[rev-vdW-DF2] F loss from adsorbed Mo(NH₂)F₂ to give Mo(NH₂)F* and F* on β-Mo₂N(001) with Mo/N termination: Mo-F distance in the transition state (breaking bond) = 3.58 Å, magnitude of the transition state's imaginary frequency (rigid slab) = 105 cm-1, net Bader charge on the adsorbate in the transition state = -1.19 e, zero-point correction to the forward barrier = -0.03 eV
[rev-vdW-DF2] reaction MoF₆* + SiI₃* → MoF₅* + SiFI₃* on the Si-terminated Mo₃Si(110) surface (remark: further bonds break past the saddle): Mo-F distance in the transition state (breaking bond) = 2.45 Å, F-Si distance in the transition state (forming bond) = 2.18 Å, magnitude of the transition state's imaginary frequency (rigid slab) = 255 cm-1, net Bader charge on the adsorbate in the transition state = -1.73 e, zero-point correction to the forward barrier = 0.00 eV
[rev-vdW-DF2] surface reaction MoF₅_ads + Si_ads → MoF₄_ads + SiF_ads on Si-terminated tetragonal MoSi₂(112) (remark: further bonds break past the saddle): Mo-F distance in the transition state (breaking bond) = 2.06 Å, F-Si distance in the transition state (forming bond) = 2.10 Å, magnitude of the transition state's imaginary frequency (rigid slab) = 106 cm-1, net Bader charge on the adsorbate in the transition state = -1.49 e, zero-point correction to the forward barrier = -0.03 eV
[rev-vdW-DF2] elementary step MoF₆* + Al* → MoF₅* + AlF* on Mo(110) (remark: the barrier may be too low, as DFT didn't follow the whole path): Mo-F distance in the transition state (breaking bond) = 2.11 Å, F-Al distance in the transition state (forming bond) = 2.42 Å, magnitude of the transition state's imaginary frequency (rigid slab) = 103 cm-1, net Bader charge on the adsorbate in the transition state = -0.76 e, zero-point correction to the forward barrier = -0.02 eV